Simulation summary

amorphous Al2O3 with 7.2 OH per nm², reaction O-[C10H23Si]* + MoO2Cl2 → O-MoOCl2(O[C10H23Si])* at a full inhibitor layer of (dimethylamino)dimethyl(octyl)silane (bound by SiMe2(nOct)(NMe2) + H* → SiC10H23* + C2H7N; 2.7 per nm²), less one molecule per cell,, 1.11 nm² cell by r2SCAN+rVV10 (remark: one patch of a glass that a learned potential made; the slab has a lower form) -> TS Si···O distance, shorter reacting contact 1.86 angstrom, max of the two reacting Si-O distances at the TS 2.02 angstrom, reacting Mo-O distance at the transition state 2.07 angstrom